First-principles data

Within PBEsol, tetragonal Al<sub>2</sub>AsSb [I-42d] is found to have a B<sub>0</sub> of 62 GPa.